CuIrS2 (P21/m, no. 11) by TASK -> mean electron effective mass 0.38 electron masses
LaNiP (P63/mmc) by r2SCAN -> lattice constant a 4.012 Å, lattice constant c 16.50 Å
VPt3S4Se4, Pt-site In (In_{Pt}) (next to 3 S and 3 Se) in a sheet, 1 in 9 by HLE17 -> net spin moment of the cell 2 μB, largest spin moment on one atom 1.661 μB
Nb5Se4 (I4/m, no. 87) by PBEsol -> density of states within about 0.4 eV of the Fermi level 0.544 states/eV per atom
Zr2NiSi3 (Fmmm, no. 69), neutral antisite Ni on the Si sublattice (Ni_{Si}) (site 2 of 2), 24-atom cell, from the pure elements by MS-PBEl (remark: doubtful: it includes the strain energy of another functional's geometry) -> formation energy 0.17 eV
alpha-Co (P63/mmc, no. 194), substitutional Hf impurity (Hf_{Co}), 1 in 36 by PBEsol (remark: doubtful) -> net spin moment of the cell 53.31 μB
NaBeP (P4/nmm, no. 129) by PET-OMat-S (machine-learned potential) -> shear modulus (Hill average) 35.97 GPa, Young's modulus (Hill average) 86.59 GPa, elastic constant C11 126.2 GPa, elastic constant C12 22.51 GPa, elastic constant C13 23.26 GPa, elastic constant C33 66.45 GPa
Tl3In2I5 (C2/m, no. 12), neutral missing I atom (v_{I}) (next to 1 In and 5 Tl), 30-atom cell by r²SCAN+rVV10 -> calculated widest gap near the Fermi level 1.400 eV, calculated gap between filled and empty levels 0.000 eV
CrSeBr (Pmmn, no. 59) by HSE06 -> calculated band gap 1.03 eV
Cs6RbKAu4P4 (Cm) by PET-MAD-S 1.6 (machine-learned potential) -> shear modulus (Hill average) 6.64 GPa, Young's modulus (Hill average) 17.84 GPa, highest zone-centre vibration of the computed cell 283.7 cm⁻¹, energy of mixing from Cs3KAu2P2 and Cs3RbAu2P2 in the Pm structure -0.234 meV/atom, Poisson's ratio (Hill average) 0.343, longitudinal speed of sound in a polycrystal 2.226 km/s
In2Ga5P6As (P1), neutral Ga vacancy (site 1 of 5), 42-atom cell by r²SCAN+rVV10 (remark: doubtful) -> net spin moment of the cell 0.467 μB, largest spin moment on one atom 0.147 μB
Mg14MnGa (P-6m2, no. 187), neutral antisite Ga on the Mg sublattice (Ga_{Mg}) (next to 1 Ga, 10 Mg and 1 Mn), 48-atom cell, from the pure elements by MACE-MPA-0 (machine-learned potential) -> formation energy -0.27 eV
half-Heusler LiZnAs(110) slab, 4.2 Å film by HISS+SOC -> ionization potential 4.75 eV
HfNi2Si2 (I4/mmm), Bi substituting for Ni, 1 in 10 by HSE06 -> substitution energy 5.57 eV
Ti5Se4(110) slab (I4/m, no. 87), 20.3 Å film by r2SCAN -> density of states within about 0.2 eV of the Fermi level 0.671 states/eV per atom
NbPtCu, (11-20) film, about 9 Å thick, with Mn for the outermost Cu by HSE06 -> work function 4.67 eV